DFT results

When Ca2ScPd4Ga3 (space group P-4m2) is calculated with r2SCAN meta-GGA, the interband ε2 at 3 eV is 7.2 and the interband ε2 at 5 eV is 6.0. We ran r2SCAN+rVV10 on tetragonal MgInGaTe4 (space group I-4) and found that its elastic tensor component C11 is 43.3 GPa, its elastic tensor component C12 is 23.1 GPa, its elastic tensor component C13 is 23.8 GPa, its elastic tensor component C33 is 43.4 GPa, its elastic tensor component C44 is 22.9 GPa and its elastic tensor component C66 is 23.2 GPa. We ran HSE06 hybrid DFT on monoclinic NaYbFeO3 (space group C2/m) and found that its calculated electronic band gap is 2.16 eV. We ran r2SCAN+rVV10 on IrTeSe4 (space group C2/m) and found that its Drude plasma frequency is 3.31 eV, its RMS Fermi velocity is 5.22 ×10⁵ m/s, its ρ0λ product is 24.1 ×10⁻¹⁶ Ω m², its lowest plasma frequency ωp is 3.03 eV, its Drude plasma energy (maximum over directions) is 3.79 eV and its figure of merit ρλ along the optimal transport axis is 18.5 ×10⁻¹⁶ Ω m². When tetragonal ScZr3Sb2 (space group I4mm) is calculated with r2SCAN meta-GGA, the average atomic basin volume of scandium from Bader analysis is 12.9 Å³, the average atomic basin volume of zirconium from Bader analysis is 18.8 Å³ and the average atomic basin volume of antimony from Bader analysis is 33.8 Å³. When cubic Rb2LiYbF6 (space group Fm-3m) is calculated with r2SCAN meta-GGA, the fluorine 2p occupation number per atom is 5.7 and the fluorine 2p band centre (filled states only, valence band top at zero) is -2.84 eV. We ran r2SCAN meta-GGA on tetragonal Al2GeS (space group I-42d) and found that its electron band mass is 0.39 mₑ. When La3Pd2Sn7 (space group Cmmm) is calculated with r2SCAN meta-GGA, the unscreened Drude plasma energy is 3.38 eV, the minimum Drude plasma frequency over polarization directions is 2.28 eV, the lowest plasmon frequency is 12.63 eV, the −ε′/ε″ (633 nm) is 0.13, the solar-weighted absorptance of an optically thick sample is 39 % and the visible transmittance T_vis at a film thickness of 10 nm is 23 %. When monoclinic Li6Zr2O7 (space group C2/c) is calculated with r2SCAN shifted to the HSE06 gap, the direct optical absorption onset E_onset at 1 μm⁻¹ is 5.98 eV, the calculated absorption onset energy minus bandgap is 0.28 eV, the direct optical absorption onset E_onset at 10 μm⁻¹ is 6.36 eV, the absorption coefficient at 589 nm from direct transitions is 0.00 per μm and the theoretical maximum power conversion efficiency of a 0.5 μm thick solar cell from direct absorption is 0.0 %. When triclinic K2LiNp3S8 (space group P1) is calculated with r2SCAN+rVV10, the opposite-spin valence band edge below the VBM is 0.76 eV and the conduction band edge splitting ΔEc between spin channels is 1.08 eV. We ran HSE06 hybrid DFT on monoclinic Ba3CeCr2O9 (space group C2) and found that its max abs(m) in Cr atomic spheres is 1.69 μ_B. We ran r2SCAN meta-GGA on LaMg14Al (space group P-6m2) and found that its lanthanum 5d occupation number per atom is 3.9, its EF-referenced center of mass of the occupied La 5d partial DOS is -1.11 eV, its lanthanum 4f occupation number per atom is 0.1, its EF-referenced center of mass of the occupied La 4f partial DOS is -1.00 eV, its aluminum 3p occupation number per atom is 3.5 and its EF-referenced center of mass of the occupied Al 3p partial DOS is -2.50 eV. When tetragonal LaTiTaGe2 (space group I-4m2) is calculated with r2SCAN meta-GGA, the volume-normalized absorption cross section of a small nanosphere in water (400–700 nm) is 14 μm²/μm³ and the volume-normalized absorption cross section of a small nanosphere in water (700–1350 nm) is 5.2 μm²/μm³. When monoclinic Ce2SbS5Br (space group P21/c) is calculated with r2SCAN meta-GGA, the magnetic polarization J is 0.11 T. When MgBeS2 (space group P-4m2) is calculated with r2SCAN meta-GGA, the ratio of bulk modulus to shear modulus is 2.20, the longitudinal sound velocity vL is 7.40 km/s, the shear sound velocity is 3.93 km/s, the average sound velocity is 4.40 km/s, the Debye temperature θD is 497 K and the minimum phonon thermal conductivity is 1.2 W/m-K. We ran HSE06 hybrid DFT on Ba3Te2S (space group P-3m1) and found that its calculated electronic band gap is 2.30 eV. When beta-OsP4 (space group P-1) is calculated with r2SCAN meta-GGA, the elastic tensor component C45 is 34.6 GPa, the elastic tensor component C46 is 5.5 GPa and the elastic tensor component C56 is -2.3 GPa. We ran r2SCAN meta-GGA on monoclinic NaLiNpS3 (space group P21/m) and found that its energy separation to the next valence band of the same spin is 0.00 eV. We ran r2SCAN meta-GGA on rhombohedral Zr3Al4C6 (space group R-3m) (remark: metallic, and in good metals electrons carry most of the heat) and found that its electronic thermal conductivity κe at room temperature estimated using the Wiedemann-Franz law is 20 W/m-K, its ratio of bulk modulus to shear modulus is 1.39, its longitudinal sound velocity vL is 9.05 km/s, its shear sound velocity is 5.48 km/s, its average sound velocity is 6.06 km/s, its Debye temperature θD is 784 K and its minimum phonon thermal conductivity is 2.1 W/m-K. When PbIBr (space group Pnma) is calculated with r2SCAN+rVV10, the energy offset between the first and second valence bands is 0.00 eV. When rhombohedral BaAg4In2Al (space group R-3m) is calculated with r2SCAN meta-GGA, the E_f is -0.17 eV per atom. When α-PdBi2 (space group C2/m) is calculated with r2SCAN meta-GGA, the hyperbolic bandwidth is 0.00 eV and the average interband contribution to Im(ε) in the 800–2500 nm range is 50. When monoclinic ZnMn3O6 (space group P21/c) is calculated with HSE06 hybrid DFT, the calculated electronic band gap is 2.47 eV. When the 119Sn Mössbauer spectrum of Ca2RhSn6 (space group Amm2) is calculated with r2SCAN meta-GGA, the average Mössbauer isomer shift (IS) referenced to CaSnO3 or SnO2 is 2.14 mm/s.